Within PBE+D3, Cu₆GaBi (space group Pmm2) is found to have a density of states within about 0.2 eV of the Fermi level of 0.288 states/eV per atom.
In₅Sn (space group R32) was studied in DFT (r2SCAN), where its density of states within about 0.2 eV of the Fermi level equals 0.476 states/eV per atom.
Within DFT (PBE), RuNiAl₂ (space group P4/mmm) is found to have a density of states within about 0.2 eV of the Fermi level of 0.356 states/eV per atom and a mean Fermi velocity of 5.248 10⁵ m/s.
Au₂In₂SnSb (space group P4̄m2) was studied in DFT (PBEsol), where its density of states within about 0.2 eV of the Fermi level equals 0.397 states/eV per atom.
cubic perovskite barium metaplumbate was studied in DFT (r2SCAN) (remark: doubtful), where its density of states within about 0.2 eV of the Fermi level equals 0.101 states/eV per atom.
Within DFT-LDA, SnNbS2Se2 (space group P3m1) (at 2 GPa) is found to have a density of states within about 0.2 eV of the Fermi level of 0.497 states/eV per atom.
Within DFT (PBEsol), Hf2MoN3 (space group Immm) is found to have a density of states within about 0.2 eV of the Fermi level of 0.370 states/eV per atom.
Within DFT-LDA, TaRuIrCo (space group Pmmm) (-0.8% uniaxial strain along [100]) is found to have a density of states within about 0.2 eV of the Fermi level of 0.867 states/eV per atom, a mean Fermi velocity of 3.954 10⁵ m/s, an energy relative to the unstrained cell of 0.686 meV/atom and a uniaxial stress, positive in tension of -2.019 GPa.
Within DFT (PBEsol), TiMnGa₂ (space group Cmmm) (+0.75% equibiaxial strain in (001)) is found to have a density of states within about 0.2 eV of the Fermi level of 0.668 states/eV per atom, a spin polarisation near the Fermi level of 6.46 %, a largest spin moment on one atom of 2.546 μB, an energy relative to the unstrained cell of 0.986 meV/atom and a mean in-plane stress, positive in tension of 1.312 GPa.
Within revPBE, Ag2MnSnS4 (space group I-42m) (+2% biaxial strain in the (001) plane, other dimensions held) (remark: doubtful) is found to have a density of states within about 0.2 eV of the Fermi level of 0.048 states/eV per atom and a spin polarisation near the Fermi level of 21.03 %.
Hf3MoN4 (space group Imm2) was studied in rVV10, where its density of states within about 0.2 eV of the Fermi level equals 0.359 states/eV per atom.
Within DFT (PBE), CdVO₃ (space group Pm3̄m) (at a pressure of 12 GPa) is found to have a density of states within about 0.2 eV of the Fermi level of 0.345 states/eV per atom.
Within DFT (PBEsol), K2PbClF6 (space group Fm-3m) is found to have a density of states within about 0.2 eV of the Fermi level of 0.799 states/eV per atom.
MgY₆Ag (space group P6̄m2) was studied in RPBE, where its density of states within about 0.2 eV of the Fermi level equals 1.464 states/eV per atom.
PtGe2 (space group Pnnm) was studied in DFT (PBEsol), where its density of states within about 0.2 eV of the Fermi level equals 0.365 states/eV per atom, its shear modulus (Hill average) equals 57.39 GPa, its Young's modulus (Hill average) equals 150.5 GPa, its Poisson's ratio (Hill average) equals 0.311, its longitudinal speed of sound in a polycrystal equals 4.402 km/s and its transverse speed of sound in a polycrystal equals 2.306 km/s.
Within DFT (r2SCAN), Au₃In₃N₂P₂ (space group P4mm) is found to have a density of states within about 0.2 eV of the Fermi level of 0.246 states/eV per atom.
ordered CuMnAs₀.₅Sb₀.₅ (space group P4mm) (uniaxially strained by +1.2% along [001]) was studied in DFT (PBEsol) (remark: not the ground state), where its density of states within about 0.2 eV of the Fermi level equals 0.619 states/eV per atom, its spin polarisation near the Fermi level equals -37.17 %, its largest spin moment on one atom equals 3.511 μB, its energy relative to the unstrained cell equals 0.628 meV/atom and its uniaxial stress, positive in tension equals 0.937 GPa.
TiNbRu₄Al₂ (space group R3̄m) was studied in DFT (r2SCAN), where its density of states within about 0.2 eV of the Fermi level equals 0.534 states/eV per atom.
Within DFT (PBE), TiRuC (space group P6̄2m) (at the lattice parameters of ZrRuC) is found to have a density of states within about 0.2 eV of the Fermi level of 0.703 states/eV per atom.
Within revPBE, manganese (Mn) (space group Im3̄m) (remark: not the ground state) is found to have a density of states within about 0.2 eV of the Fermi level of 2.017 states/eV per atom, a mean Fermi velocity of 2.582 10⁵ m/s, a spin polarisation near the Fermi level of 57.65 % and a largest spin moment on one atom of 0.891 μB. Experimentally, Mn (α (A12), I-43m) has an ordered moment of 0.5 μB (for Mn, 24g1 site).
Within DFT (PBE), Ni₃Ag₃Sn₂ (space group P4mm) (at a pressure of 10 GPa) is found to have a density of states within about 0.2 eV of the Fermi level of 0.449 states/eV per atom.
ReSTe (space group P-3m1) was studied in PBE+D3(BJ), where its density of states within about 0.2 eV of the Fermi level equals 0.677 states/eV per atom.
Within WC, RuNiCuAl2 (space group I4mm) (on the lattice of RuNiAgAl2) is found to have a density of states within about 0.2 eV of the Fermi level of 0.564 states/eV per atom.
Within DFT (r2SCAN), Zr2PtNiSi4 (space group Pm) (-1% biaxial strain in the (001) plane) is found to have a density of states within about 0.2 eV of the Fermi level of 0.250 states/eV per atom.
Within rev-vdW-DF2, HfZrSiPd (space group Pm) (at the lattice parameters of HfZrSiGe) is found to have a density of states within about 0.2 eV of the Fermi level of 0.748 states/eV per atom.
Au (space group Fm-3m) was studied in DFT (r2SCAN), where its density of states within about 0.2 eV of the Fermi level equals 0.272 states/eV per atom, its mean Fermi velocity equals 14.16 10⁵ m/s and its melting point equals 814.7 K. Measurements on Au (Fm-3m) find a melting point of 1065 °C (approximate).
Y₃Hf₃CoHg₂ (space group Amm2) (uniaxially strained by -2.4% along [010]) was studied in RPBE, where its density of states within about 0.2 eV of the Fermi level equals 1.272 states/eV per atom.
Within PBEsol+D3(BJ), LiAg₃ (space group Pm3̄m) (remark: doubtful) is found to have a density of states within about 0.2 eV of the Fermi level of 0.323 states/eV per atom and a mean Fermi velocity of 9.216 10⁵ m/s.
Within DFT (r2SCAN), TiMoRu₃Co₃ (space group P4mm) (at a pressure of 6 GPa) is found to have a density of states within about 0.2 eV of the Fermi level of 1.058 states/eV per atom.
Within DFT-LDA, CoPt₂Fe (space group Pmmm) (remark: doubtful: the average over energy may be far from the value at the Fermi level itself, and can even change the other way) is found to have a density of states within about 0.2 eV of the Fermi level of 1.095 states/eV per atom.
Within DFT (PBEsol), Mg₃Pd₃As₄ (space group R3m) (at the lattice parameters of Mg₃Ni₃As₄) (remark: doubtful) is found to have a density of states within about 0.2 eV of the Fermi level of 0.448 states/eV per atom.
Within WC, ordered W₀.₅Mo₀.₅ (space group R3̄m) (at a pressure of 6 GPa) (remark: doubtful: the k-mesh, or the interpolation on it, may be too coarse) is found to have a density of states within about 0.2 eV of the Fermi level of 0.772 states/eV per atom and a mean Fermi velocity of 6.865 10⁵ m/s.